compound & symmetry & case & expt. & theory & remark & result \\
\hline
Gd2S3-type Y2O3 & Pnma & +0.8% biaxial strain in the (001) plane & unstrained Y2O3 (Ia-3): density = 5.031 g/cm³ (theoretical density of full-dense solid) & r²SCAN & - & unit-cell parameter a 6.025 Å; lattice constant b 3.343 Å; lattice parameter c 12.82 Å; ρ_calc 5.808 g/cm³; avg. NN distance rNN 2.273 Å; smallest first-neighbour distance of oxygen 2.240 Å \\
Hf2 Os1 P2 Pd1 & P-4m2 & - & - & MS1 & - & cell volume per atom 18 Å³/atom \\
C2H9N4O4P & Cc & at a pressure of 1 GPa & - & HSE06+D3 & doubtful & harmonic average of the effective mass of holes over crystal directions 4.576 mₑ \\
Ba2SrAl2SnSe9 & P-3m1 & - & - & r²SCAN & - & cell volume per atom 27 Å³/atom \\
C2 Hf3 In2 Zr1 & P-6m2 & - & - & PET-OMat-S (machine-learned potential) & - & cell volume per atom 18 Å³/atom \\
Ba1 S3 Sr2 & C2/c & - & - & PBEsol+SOC & doubtful & electron band mass 0.42 mₑ \\
TiNbN2 & P4/mmm & +0.8% biaxial strain in the (001) plane & - & LDA & - & cell volume per atom 10 Å³/atom \\
Ga1 I3 Na2 & C2/m & C2/m site ordering & - & HSE06 & - & cell volume per atom 35 Å³/atom \\
O8 Pb1 Rb2 Se2 & R-3m & - & - & r²SCAN & - & harmonic average of the effective mass of holes over crystal directions 2.775 mₑ; G_VRH 20.32 GPa; E_VRH 52.73 GPa; elastic constant C11 70.23 GPa; elastic constant C12 34.12 GPa \\
Ba2 Fe1 Nb1 O6 & P4/mmm & P4/mmm ordering, 67% unlike pairs & - & r²SCAN & - & magnetization M 0.5 μB/atom \\
Y4PdAu2Zn & R-3m & - & - & r2SCAN+rVV10 & - & DOS within ~0.2 eV of EF 0.527 states/eV per atom \\
Hf3 Ir6 Ti1 Y2 & Immm & - & - & PBEsol & - & DOS within ~0.4 eV of EF 0.681 states/eV per atom \\
Al1 Ru8 & I4/mmm & - & - & PET-OMat-S (machine-learned potential) & - & cell volume per atom 14 Å³/atom \\
F1 Ge1 O3 Pb1 Tl1 & P-6m2 & at a pressure of 10 GPa & - & r²SCAN & - & cell volume per atom 17 Å³/atom \\
Co4 Ir3 Rh1 & P4mm & - & - & r²SCAN & doubtful & cell volume per atom 13 Å³/atom \\
BaTiS4 & C2/c & -2% biaxial strain in the (100) plane & - & r²SCAN & doubtful & harmonic average of the effective mass of holes over crystal directions 1.061 mₑ \\
L12 Pt3Ag & Pm-3m & - & - & WC & - & mean Fermi speed 4.204 10⁵ m/s \\
Mo2 Re1 S8 V1 & Imm2 & biaxial ε∥ = -1.2%, (010) plane & - & rev-vdW-DF2 & - & cell volume per atom 17 Å³/atom \\
Sr6Ga2O & Fm-3m & - & - & HSE06 & - & cell volume per atom 33 Å³/atom \\
Co1 Hf3 Ni2 Si3 & P3m1 & uniaxial strain ∥ [0001]: +3% & - & MS1 & - & calculated band gap Eg 0.0 eV \\
Al10 Cu1 Ir1 & Pmmm & [010]–[001] shear strain: +2.25% & - & MACE-MPA-0 (machine-learned potential) & - & energy difference ΔE with respect to the unstrained lattice 0.633 meV/atom; shearing stress (τ) 0.581 GPa \\
C1 Mo2 P2 Sr2 & C2/m & +2% (100) biaxial strain, out-of-plane dimension fixed & - & r²SCAN & - & DOS within ~0.2 eV of EF 0.676 states/eV per atom; energy difference ΔE with respect to the unstrained lattice 7.777 meV/atom; mean in-plane stress (negative in compression) 2.988 GPa \\
S2 Se2 Ti1 Zr1 & P2/m & +1.5% (100) biaxial strain, out-of-plane dimension fixed & - & HSE06+D3 & - & calculated smallest direct gap 1.079 eV; energy difference ΔE with respect to the unstrained lattice 4.219 meV/atom; mean in-plane stress (negative in compression) 2.192 GPa \\
Se2 Ti1 & P6_3/mmc & - & - & rev-vdW-DF2 & - & E_form -1.0 eV atom⁻¹ \\